Calculated properties

- α-cristobalite SiO2(101) with single silanols (one OH per surface Si) at 4.9 per nm², reaction Ta-O-H* + Hf(NMe2)4 → Ta-O-Hf(NMe2)3* + HNMe2 (next cycle's ligand exchange; following O-H* + TaCl5 → O-TaCl4* + HCl and then O-TaCl4* + H2O → O-TaCl3(OH)* + HCl and then O-TaCl3(OH)* + H2O → O-TaCl2(OH)2* + HCl and then O-TaCl2(OH)2* + H2O → O-TaCl(OH)3* + HCl and then O-TaCl(OH)3* + H2O → O-Ta(OH)4* + HCl; the grafted Ta is bonded to one O and one OH of the surface), 1.63 nm² surface cell: ωB97M-V//r²SCAN+rVV10 (remark: r2SCAN+rVV10 missed its lab check on barriers; no saddle was found) ΔE‡_overall, largest rise from any state to a subsequent one, desorption step included 0.85 eV
- amorphous In-Zn oxide (In:Zn = 1:5), O atom (neighbours Zn at 1.95 Å (which has 4 O), Zn at 1.96 Å (4 O), Zn at 1.96 Å (3 O), Zn at 2.08 Å (4 O); 2.51 Å from the defect) at interstitial H (charge 0; as H on metal; nearest metals Zn at 1.7 Å, Zn at 1.7 Å, Zn at 2.4 Å, Zn at 2.7 Å and Zn at 2.8 Å): r2SCAN (remark: a learned potential made the glass; this form is never the stable one in HSE06) s-projected atomic spin population (PAW sphere) 0.002 electrons, spin-up minus spin-down p occupancy of the atom's PAW sphere 0.063 electrons
- amorphous In-Ga-Zn oxide (In:Ga:Zn = 5:1:6), Zn atom (bonded to 4 O; 2.61 Å from the defect) at interstitial H (charge +1; as a hydroxyl; nearest metals Zn at 2.6 Å, Zn at 2.6 Å, In at 2.6 Å, Zn at 2.8 Å and Zn at 2.8 Å): HSE06 on r²SCAN geometries (remark: such values missed their lab check; a learned potential made the glass; includes a lasting rearrangement of the glass) QCC C_Q for Zn-67 -21.4 MHz
- decomposition of surface-bound SiF4 to surface-bound SiF3 and F on Mo(321) with 16.2 coadsorbed Si atoms per nm², surface cell area 1.11 nm²: rev-vdW-DF2 (remark: this method missed its lab check on clean surfaces' barriers; the clean surface's value is doubtful; it binds differently on the clean surface) transition-state destabilization relative to the clean surface, both energies referenced to the gas (positive = less stable) 1.03 eV
- Au in Fm-3m, Ge on Au's site next to a vacancy of Au, in the lowest form on its migration path: PBEsol (remark: a rival form or path lies close; this method missed its lab check) relaxation volume -7.0 Å^3
- loss of one CH3CH(CH2)CH3 ligand from Al(CH3CH(CH2)CH3)2(Me-amd)* to give Al(CH3CH(CH2)CH3)(Me-amd)* + CH3CH(CH2)CH3* on Al3Sc(111) (Al/Sc-terminated), Me-amd: N,N'-dimethylacetamidinate: r²SCAN+rVV10//rev-vdW-DF2 (remark: the same calculation in rev-vdW-DF2 missed its lab check) activation energy from the adsorbed reactant 0.72 eV, transition-state energy relative to the gas-phase reactant -0.89 eV
- bare TiO2 anatase (101), etch step SF6(g) → F (on 1 Ti) + SF5 (on 1 O) (SF6 breaking its S-F bond), 1.16 nm² surface cell: rev-vdW-DF2//r²SCAN+rVV10 (remark: not checked against measurements) pre-reaction adsorption energy, negative for a bound state -0.23 eV, energy of reaction, separated reactants to product -1.05 eV
- the Al adatom on Al/Li-terminated L12 Al3Li(110), top atoms shifted to the lowest form found in the cut's own cell: r2SCAN (remark: this method missed its lab check on pure metals' adatoms; its lowest form is Al on Li's site plus Li adatom; this form of the face wouldn't be stable in equilibrium) diffusion barrier Em along [001] 0.19 eV, total activation energy of diffusion (E_form + E_mig) in the [001] direction, stoichiometric crystal at 300 °C 0.68 eV, migration barrier along [001] relative to the lowest metastable state on the path 0.09 eV, energy difference ΔE (saddle point minus unreconstructed defect) for the [001] migration path 0.09 eV, migration energy Em for motion across [001] 0.50 eV, sum of formation and migration energies for diffusion across [001], stoichiometric composition at 300 °C 0.99 eV